Computed values

compound & case & functional & remark & quadrupole coupling C_Q of ⁶⁷Zn [MHz] \\
\hline
InGaZnO4 in a low-density amorphous state at 5.24 g/cm³ & Zn atom (bonded to 4 O; 3.60 Å from the defect) at interstitial H (charge +1; as a hydroxyl; nearest metals Ga at 2.4 Å, Zn at 2.4 Å, In at 3.1 Å, Ga at 3.3 Å and Ga at 3.3 Å) & LAK on r2SCAN geometries & such values missed their lab check; a learned potential made the glass; the sign means little, as η is near 1 & 22.9 \\